MPB, on r²SCAN+rVV10 with the gap of HSE06 predicts that LiSr4B3N6 (Im-3m, No. 229) has a shortest wavelength with anomalous dispersion in a waveguide of 700 nm.

strained cells' stresses (r²SCAN) predicts that Ag2BeGeO4 (I-4, No. 82) has a longitudinal elastic modulus (AMSET input) of 169 GPa.

r²SCAN+U predicts that Fe8O9 (P-1) has a frequency of the lowest Γ-point optical mode of 98 1/cm.

Boltzmann equation in r²SCAN+U+rVV10 predicts that MgMnCl4 (R-3m) (remark: without scattering by spins) has a lowest directional κ_L at room temperature (r2SCAN+U, phonon BTE) of 0.69 W m⁻¹ K⁻¹, a ratio of κ_ph along the most conductive direction to that along the least conductive (300 K, Boltzmann equation, r²SCAN+U) of 10.35 and an average κ_L at room temperature (r2SCAN+U+vdW) of 4.97 W m⁻¹ K⁻¹.

DFT-r2SCAN predicts that a (110)-oriented weberite Pb2Sb2O7 surface (Ima2, No. 46) (remark: may be polar) has a surface energy γ of 0.97 J/m².

DFT-r2SCAN predicts that a (0001)-oriented Sr4Cd3Si5 surface (P-6m2, No. 187) has a surface energy γ of 0.91 J/m².

G0W0 from r²SCAN (with r²SCAN's spin-orbit coupling added) predicts that antifluorite Mg2Ge (Fm-3m, No. 225) has a calculated minimum direct band gap (G0W0+SOC) of 1.87 eV and a calculated direct QP gap minus fundamental QP gap (G_0W_0, SOC included) of 1.18 eV.

r²SCAN+D4 predicts that Bi4Te3S3 (R3m) has a G-modulus of 18 GPa and a Young's modulus (Y) of 45 GPa.

DFT-r2SCAN predicts that Heusler TbCu2In (remark: 4f moments left out) has a magnetization M of 0.00 μ_B/atom.

DFT-r2SCAN gives Tm4Mn4Sn7 (I4/mmm, No. 139) (remark: 4f moments left out) a largest atom-resolved magnetic moment of 3.75 Bohr magnetons, a saturation magnetization of 0.00 T, a Fermi-level spin polarization magnitude of 0.00 % and an energy of the lowest non-ferromagnetic order relative to the ferromagnetic state of -39 meV per magnetic atom.

DFT-HSE06 gives half-Heusler ZrIrAs (F-43m) a calculated band gap of 1.06 eV.

DFT-r2SCAN gives SrGa2As2 (P2/m, No. 10) an average volume per atom of 24.4 Å³/atom.

DFT-r2SCAN gives AgOF (P-1, No. 2) a calculated band gap of 0.74 eV.

DFT-r2SCAN gives EuSnI4 (P2/m, No. 10) (remark: the magnetic order is undecided) a largest atom-resolved magnetic moment of 6.93 Bohr magnetons, a saturation magnetization of 0.30 T and an energy of the lowest non-ferromagnetic order relative to the ferromagnetic state of 0.0 meV per magnetic atom.

r²SCAN+rVV10 gives CaBi2Te4 (R-3m, No. 166) an average volume per atom of 34.4 Å³/atom.

DFT-r2SCAN predicts that a (20-1)-oriented Zr2CuSi2 surface (C2/m, No. 12) has a work function Φ of 3.23 eV.